Calculated properties

| formula | symmetry | functional | result |
|---|---|---|---|
| monoclinic C8H10N4NiO6 | P2_1/c | r²SCAN+rVV10 | density of states effective mass for electrons 16 m₀; NC (300 K) 1.6e+21 cm⁻³; energy separation to the next conduction band of the same spin 0.08 eV; mdh* 21 m₀; Nv at 300 K 2.5e+21 cm⁻³; energy offset ΔE to the next same-spin valence band 0.24 eV |
| triclinic C20H14N4O4 | P-1 | r²SCAN+rVV10 | density of states effective mass for electrons 4.2 m₀; NC (300 K) 2.1e+20 cm⁻³; energy offset of the second conduction band from the first 0.16 eV; effective mass of holes 2.3 m₀; mdh* 7.1 m₀; Nv at 300 K 4.8e+20 cm⁻³ |
| Ac2IrO6 | P21/c | r²SCAN | density of states effective mass for electrons 3.0 m₀; NC (300 K) 1.3e+20 cm⁻³; energy separation to the next conduction band of the same spin 0.10 eV; effective mass of holes 7.9 m₀; mdh* 12 m₀; Nv at 300 K 1e+21 cm⁻³ |
| Na3PaO4 | Fmmm | r²SCAN | density of states effective mass for electrons 18 m₀; NC (300 K) 1.9e+21 cm⁻³; energy offset of the second conduction band from the first 0.09 eV; effective mass of holes 2.2 m₀; mdh* 2.4 m₀; Nv at 300 K 9.6e+19 cm⁻³ |
| cubic Cl6 Na1 Rb2 Sc1 | Fm-3m | r²SCAN+rVV10 | density of states effective mass for electrons 12 m₀; NC (300 K) 1.1e+21 cm⁻³; energy offset of the second conduction band from the first 0.00 eV; effective mass of holes 2.1 m₀; mdh* 8.2 m₀; Nv at 300 K 5.9e+20 cm⁻³ |
| Cs2BaBe2F8 | R-3m | r²SCAN | density of states effective mass for electrons 0.51 m₀; NC (300 K) 9.2e+18 cm⁻³; energy offset of the second conduction band from the first 1.11 eV; mdh* 42 m₀; Nv at 300 K 6.8e+21 cm⁻³; splitting of the top two valence bands 0.00 eV |
| RbPrSeS | R3m | r²SCAN+rVV10 | density of states effective mass for electrons 1.4 m₀; NC (300 K) 4e+19 cm⁻³; energy offset of the second conduction band from the first 2.32 eV; effective mass of holes 0.87 m₀; mdh* 1.7 m₀; Nv at 300 K 5.5e+19 cm⁻³ |
| MgCoF6 | P-31c | r²SCAN+U | density of states effective mass for electrons 15 m₀; NC (300 K) 1.5e+21 cm⁻³; energy separation to the next conduction band of the same spin 0.00 eV; effective mass of holes 5.0 m₀; mdh* 8.5 m₀; Nv at 300 K 6.2e+20 cm⁻³ |
| Sr6GaN5 | P63/mcm | r²SCAN | density of states effective mass for electrons 0.34 m₀; NC (300 K) 5e+18 cm⁻³; energy offset of the second conduction band from the first 1.14 eV; effective mass of holes 2.8 m₀; mdh* 2.5 m₀; Nv at 300 K 9.8e+19 cm⁻³ |
| tetragonal Br5 Mn1 Rb2 | I4mm | r²SCAN+U+rVV10 | density of states effective mass for electrons 2.9 m₀; NC (300 K) 1.2e+20 cm⁻³; energy separation to the next conduction band of the same spin 4.00 eV; opposite-spin CB edge relative to the overall CB minimum 2.74 eV; effective mass of holes 1.7 m₀; mdh* 2.8 m₀ |
| monoclinic Bi1 La1 S3 | P2_1/m | r²SCAN+rVV10 | density of states effective mass for electrons 1.3 m₀; NC (300 K) 3.7e+19 cm⁻³; energy offset of the second conduction band from the first 0.22 eV; effective mass of holes 1.3 m₀; mdh* 3.1 m₀; Nv at 300 K 1.3e+20 cm⁻³ |
| orthorhombic Ca1 Fe2 O4 | Cmcm | r²SCAN+U | density of states effective mass for electrons 4.2 m₀; NC (300 K) 2.2e+20 cm⁻³; energy separation to the next conduction band of the same spin 0.00 eV; effective mass of holes 2.6 m₀; mdh* 6.3 m₀; Nv at 300 K 4e+20 cm⁻³ |
| monoclinic C14H16N2O2 | P2_1 | r²SCAN+rVV10 | density of states effective mass for electrons 8.2 m₀; NC (300 K) 5.9e+20 cm⁻³; energy offset of the second conduction band from the first 0.00 eV; effective mass of holes 26 m₀; mdh* 13 m₀; Nv at 300 K 1.1e+21 cm⁻³ |
| rhombohedral Ca1 Fe2 O24 P6 Ti2 | R3 | r²SCAN+U | density of states effective mass for electrons 9.6 m₀; NC (300 K) 7.5e+20 cm⁻³; energy separation to the next conduction band of the same spin 0.00 eV; opposite-spin CB edge relative to the overall CB minimum 1.75 eV; effective mass of holes 8.7 m₀; mdh* 9.1 m₀ |
| trigonal Ba3 Cr2 H12 | P-3m1 | r²SCAN | density of states effective mass for electrons 3.9 m₀; NC (300 K) 1.9e+20 cm⁻³; energy separation to the next conduction band of the same spin 0.16 eV; effective mass of holes 39 m₀; mdh* 23 m₀; Nv at 300 K 2.8e+21 cm⁻³ |
| BaSr2F6 | I4/mmm | r²SCAN | density of states effective mass for electrons 0.60 m₀; NC (300 K) 1.2e+19 cm⁻³; energy offset of the second conduction band from the first 0.83 eV; effective mass of holes 5.5 m₀; mdh* 14 m₀; Nv at 300 K 1.3e+21 cm⁻³ |
| rhombohedral Ag3 Cl8 Co1 Na3 | R-3m | r²SCAN+U | density of states effective mass for electrons 20 m₀; NC (300 K) 2.2e+21 cm⁻³; energy separation to the next conduction band of the same spin 0.61 eV; effective mass of holes 3.9 m₀; mdh* 7.9 m₀; Nv at 300 K 5.6e+20 cm⁻³ |
| monoclinic Dy2 Np1 S6 Tl2 | C2/m | r²SCAN+rVV10 | density of states effective mass for electrons 5.0 m₀; NC (300 K) 2.8e+20 cm⁻³; energy separation to the next conduction band of the same spin 0.00 eV; effective mass of holes 2.4 m₀; mdh* 3.3 m₀; Nv at 300 K 1.5e+20 cm⁻³ |
| rhombohedral Cl6 Li2 Na1 Np1 | R3 | r²SCAN | density of states effective mass for electrons 26 m₀; NC (300 K) 3.4e+21 cm⁻³; energy separation to the next conduction band of the same spin 0.07 eV; opposite-spin CB edge relative to the overall CB minimum 0.79 eV; mdh* 25 m₀; Nv at 300 K 3.1e+21 cm⁻³ |
| orthorhombic O9 P3 Sb1 | C222_1 | r²SCAN | density of states effective mass for electrons 3.9 m₀; NC (300 K) 1.9e+20 cm⁻³; energy offset of the second conduction band from the first 0.00 eV; effective mass of holes 2.3 m₀; mdh* 3.8 m₀; Nv at 300 K 1.9e+20 cm⁻³ |
| triclinic Cs1 Fe1 Hf1 S3 | P-1 | r²SCAN | density of states effective mass for electrons 3.3 m₀; NC (300 K) 1.5e+20 cm⁻³; energy separation to the next conduction band of the same spin 0.14 eV; effective mass of holes 10 m₀; mdh* 7.1 m₀; Nv at 300 K 4.8e+20 cm⁻³ |
| monoclinic Br1 Cl1 Ga2 Te2 | Cm | r²SCAN+rVV10 | density of states effective mass for electrons 0.64 m₀; NC (300 K) 1.3e+19 cm⁻³; energy offset of the second conduction band from the first 2.21 eV; effective mass of holes 0.77 m₀; mdh* 1.2 m₀; Nv at 300 K 3.4e+19 cm⁻³ |
| Tl2In2SnCl6 | C2/m | r²SCAN+rVV10 | density of states effective mass for electrons 0.47 m₀; NC (300 K) 8e+18 cm⁻³; energy offset of the second conduction band from the first 0.80 eV; effective mass of holes 1.3 m₀; mdh* 2.7 m₀; Nv at 300 K 1.1e+20 cm⁻³ |
| cubic Cl3 K1 Mn1 | Pm-3m | r²SCAN+U | density of states effective mass for electrons 1.9 m₀; NC (300 K) 6.5e+19 cm⁻³; energy separation to the next conduction band of the same spin 0.15 eV; effective mass of holes 2.5 m₀; mdh* 13 m₀; Nv at 300 K 1.2e+21 cm⁻³ |
| monoclinic Ag1 Bi2 Li1 S4 | P2/m | r²SCAN | density of states effective mass for electrons 0.37 m₀; NC (300 K) 5.7e+18 cm⁻³; energy offset of the second conduction band from the first 0.68 eV; effective mass of holes 0.35 m₀; mdh* 0.53 m₀; Nv at 300 K 9.8e+18 cm⁻³ |
| Na4Br3Cl | Pm-3m | r²SCAN+rVV10 | density of states effective mass for electrons 0.34 m₀; NC (300 K) 5e+18 cm⁻³; energy offset of the second conduction band from the first 1.91 eV; effective mass of holes 2.5 m₀; mdh* 6.1 m₀; Nv at 300 K 3.8e+20 cm⁻³ |
| monoclinic Li3 Na1 O6 Pb2 | C2/m | r²SCAN | density of states effective mass for electrons 0.38 m₀; NC (300 K) 6e+18 cm⁻³; energy offset of the second conduction band from the first 2.44 eV; effective mass of holes 3.0 m₀; mdh* 7.8 m₀; Nv at 300 K 5.5e+20 cm⁻³ |
| triclinic C10H7ClN4 | P-1 | r²SCAN+rVV10 | density of states effective mass for electrons 7.9 m₀; NC (300 K) 5.6e+20 cm⁻³; energy offset of the second conduction band from the first 0.03 eV; effective mass of holes 11 m₀; mdh* 12 m₀; Nv at 300 K 1.1e+21 cm⁻³ |
| Ca3Al2Ge3O12 garnet | - | r²SCAN | density of states effective mass for electrons 0.39 m₀; NC (300 K) 6e+18 cm⁻³; energy offset of the second conduction band from the first 1.79 eV; effective mass of holes 7.5 m₀; mdh* 11 m₀; Nv at 300 K 8.6e+20 cm⁻³ |
| hexagonal H1 Mg1 N1 | P6/m | r²SCAN | density of states effective mass for electrons 0.40 m₀; NC (300 K) 6.3e+18 cm⁻³; energy offset of the second conduction band from the first 1.41 eV; effective mass of holes 2.6 m₀; mdh* 5.9 m₀; Nv at 300 K 3.6e+20 cm⁻³ |
| Fe3O2(BO3) | P2/m | r²SCAN+U | density of states effective mass for electrons 4.3 m₀; NC (300 K) 2.2e+20 cm⁻³; energy separation to the next conduction band of the same spin 0.42 eV; effective mass of holes 8.2 m₀; mdh* 11 m₀; Nv at 300 K 9.6e+20 cm⁻³ |
| trigonal Fr2 O3 Po1 | P-3 | r²SCAN+rVV10 | density of states effective mass for electrons 1.7 m₀; NC (300 K) 5.4e+19 cm⁻³; energy offset of the second conduction band from the first 0.61 eV; effective mass of holes 3.8 m₀; mdh* 5.6 m₀; Nv at 300 K 3.3e+20 cm⁻³ |